First-principles data

formula; symmetry; functional; result
monoclinic C13H9ClOS; P21; r2SCAN+rVV10; "E_hull 230 meV/atom; E_coh 5.18 eV/atom; density 1.54 g/cm3"
tetragonal AlCrPt2; I4/mmm; r2SCAN + SOC; "magnetocrystalline anisotropy constant 12.0 MJ/m³; MCA energy 4.3 meV per magnetic atom"
SrCa2PdPt8; R-3m; r²SCAN; absorptive part ε2 of the interband dielectric function averaged from 800 to 2500 nm 45
orthorhombic InS; Pnnm; r2SCAN shifted to the HSE06 gap; "calculated absorption edge offset above Eg 0.34 eV; direct absorption onset at α = 10 μm⁻¹ 2.77 eV; direct-transition absorption coefficient α(589 nm) 0.00 per μm; maximum theoretical PV efficiency for a 0.5-micrometer-thick absorber (direct absorption only) 9.7 %"
tetragonal MnPd6Y; P4/mmm; r²SCAN; "d(log moment)/d(log volume) 0.16; K 146 GPa"
orthorhombic IrMnRhW; Pmmm; r²SCAN; "D(EF) with spin-orbit interaction 0.83 per eV per atom; E_coh (SOC) 5.84 eV/atom"
cubic CMn3Sn; Pm-3m; r²SCAN; "modulus of rigidity (G) 61.3 GPa; Young's modulus 151 GPa; Poisson's coefficient ν 0.23; density 7.17 g/cm3; K 94.0 GPa; universal elastic anisotropy (AU) 0.06"
hexagonal Al3Hf3Rh2; P-62m; r²SCAN; "imaginary part of the interband dielectric function at 0.5 eV 49; imaginary part of the interband dielectric function at 0.75 eV 43; imaginary part of the interband dielectric function at 1 eV 45; imaginary part of the interband dielectric function at 1.25 eV 44; imaginary part of the interband dielectric function at 1.5 eV 33; imaginary part of the interband dielectric function at 2 eV 25"